Within r²SCAN, the neutral boron interstitial in L12 PtNi₃ (periodic cell with 32 atoms) is found to have a DOS within ~0.4 eV of EF of 1.112 states/eV per atom, a spin polarization near EF of -68.55 %, a total spin moment ms of the cell of 21.46 Bohr magnetons and a highest spin magnetic moment among all atomic sites of 0.947 Bohr magnetons.
Within GGA-PBE, HfV2TiO8 in Pmmm (remark: doubtful: it includes the strain energy of another functional's geometry) is found to have an E_f of -2.69 eV/atom.
Within GGA-PBE, the (111) facet of vacancy-ordered double perovskite rubidium hexabromostannate in Fm3̄m (film 18.4 angstroms in thickness) is found to have a conduction band minimum below the vacuum level of 4.84 eV.
Within PBE+U, PbFCl-type samarium oxychloride is found to have a net spin moment of 1.67 Bohr magnetons per atom.
The (112̄0) facet of ordered LiCl₀.₆Br₀.₄ in R3̄m (film 5.4 angstroms in thickness) was studied in HSE06, where its conduction band minimum below the vacuum level equals 1.54 eV.
Within MACE-MPA-0 (machine-learned potential), As2 Fe3 Ni1 in Pmn2₁ is found to have a Hill-averaged shear modulus GH of 37.61 GPa, an E_Hill of 102.8 GPa, a highest zone-center phonon frequency of the computed cell of 273.6 cm-1, a Hill-averaged Poisson ratio of 0.367, a longitudinal acoustic velocity (polycrystalline average) of 4.668 km s⁻¹ and a polycrystalline shear wave velocity of 2.142 km s⁻¹.
Within HSE06@PBE, the (110) facet of Ga2 In1 P3 in Cmc2₁ (film 7.8 angstroms in thickness) is found to have a theoretical bandgap energy of 2.45 eV.
A vanadium-on-zirconium substitution in N2 Ta1 Zr1 in P6̄m2 (1 of 9 replaced) was studied in GGA-PBEsol, where its DOS within ~0.4 eV of EF equals 0.349 states/eV per atom.
Within GGA-PBE, a two-dimensional crystal of ordered Si₀.₇₅Ge₀.₂₅C is found to have a theoretical bandgap energy of 2.38 eV.
Sr2ZrTiO6 in I4/m was studied in r²SCAN, where its E_f equals -3.51 eV/atom.
Sn substituting for In (site 1 of 3) in ScInN2 in Pmm2 (1 in 6) was studied in PET-MAD-S 1.6 (machine-learned potential), where its energy of substitution equals 0.20 eV.
A neutral W vacancy (site 2 of 3) in W3MoO12 in P4mm (32-atom cell, from the pure elements) was studied in r²SCAN+rVV10 (remark: doubtful: it includes the strain energy of another functional's geometry), where its formation enthalpy equals 20.87 eV.